Calculated properties

* hexagonal lanthanum(III) oxide, O-site vacancy complexed with Zr incorporated on the La sublattice (VO–ZrLa), charge +2, spin 1/2, on the O site with 4 La at a mean 2.39 Å, about C3v symmetry, nucleus: O with 1 Zr at 2.14 Å and 3 La at 2.40 to 2.49 Å, 2.4 Å from the atom with the most spin, mean of 3 alike: DD-PBE0 on HSE06 geometries isotropic hyperfine parameter a for ¹⁷O -4.17 MHz, ¹⁷O anisotropic HFCC A_aniso (A∥ = A_iso + 2A_aniso) -1.35 MHz, ¹⁷O quadrupolar coupling constant C_Q -0.75 MHz, Voronoi spin population of the atom 0.042 electrons
* fully OH-covered Si-face 4H-SiC(0001) surface (one OH on each surface Si), band of the bend of OH bonded to Si (mixed with the Si-O stretch of OH bonded to Si; motion of the slab's own bonds; 7 modes per cell) at the reacting site after the step O-H* + HfCl4 → O-HfCl3* + HCl, 1.0 nm² cell: DFT-PBEsol (remark: not checked against measurements; an idealized termination; the product may have lower forms) surface-normal component of the infrared intensity per cell 73 km/mol
* TaC in Fm-3m, V migration by the interstitial mechanism: DFT (r2SCAN) (remark: not checked against measurements) 3D migration barrier 0.99 eV, formation energy of the highest transition state for V migration, referenced to bulk V 8.67 eV
* reaction Ni(tmeda)Cl2(g) + HCHO(g) → Ni(s) + tmeda(g) + CO(g) + 2 HCl(g), tmeda: tetramethylethylenediamine: RPBE//rev-vdW-DF2 (remark: this method missed its lab check, putting depositions too far uphill) E_elec(products) − E_elec(reactants) 0.67 eV, ΔG_rxn (200 °C, each gas at 1 bar) -1.09 eV, ΔG_rxn (300 °C, each gas at 1 bar) -1.40 eV, ΔG_rxn (400 °C, each gas at 1 bar) -1.71 eV
* amorphous oxide of In and Zn in the atomic ratio 5:1, O atom (bonded to 4 In; 3.92 Å from the defect) at an O vacancy holding two H (charge 0; as two H on metals; the missing O was bonded to 3 In; nearest metals In at 1.8 Å, In at 2.3 Å, In at 2.4 Å, In at 3.1 Å and In at 3.3 Å): LAK on r2SCAN geometries (remark: such values missed their lab check; a learned potential made the glass) electric quadrupole coupling constant C_Q of the O-17 nucleus 2.77 MHz
* phosphosilicate glass with one P to eight Si (modelled as Si32P4O74), reaction P=O + H2 → P(H)-OH of one molecule with one P=O bond, lowest found in a search over such bonds: PBE0-D3(BJ) on r2SCAN+rVV10 geometries (remark: the same calculation in r2SCAN+rVV10 missed its lab check on reaction energies; the glass is a bond-switching model) ΔE_r with respect to the isolated gas molecule and the empty glass host (exothermic if < 0) 0.41 eV
* a-GeS2, reaction S-S + NH3 → S-NH2 + H-S of one molecule with one S-S bond, at one 2.02 Å bond picked as typical, with the attacked S bonded to 1 S and 1 Ge, and the leaving S to 1 S and 1 Ge at an angle of 105° to the bond: transition-state theory on r2SCAN+rVV10 (remark: not checked against measurements; a learned potential made the glass; the highest of 2 saddles; no tunnelling or back reaction) log10 prefactor (s⁻¹, incl. ZPE term, 25 °C) 13.8, log10 of the reaction rate constant k in s⁻¹ at 400 °C, starting from the molecular precursor state beside the bond -7.5, log10 of the rate in s⁻¹, normalized per bond, at the equilibrium gas loading for 1 bar and 400 °C -11.4, log10 prefactor (s⁻¹, incl. ZPE term, 400 °C) 12.5, log10 of the reaction rate constant k in s⁻¹ at 900 °C, starting from the molecular precursor state beside the bond 0.6, log10 of the rate in s⁻¹, normalized per bond, at the equilibrium gas loading for 1 bar and 900 °C -4.0
* amorphous Ga2O3, O atom (bonded to 3 Ga at 1.85 to 1.95 Å), defect-free, quenched sample 8: DFT (r2SCAN) (remark: such values missed their lab check; a learned potential made the glass) electric quadrupole coupling constant C_Q of the O-17 nucleus 5.00 MHz, EFG tensor asymmetry 0.76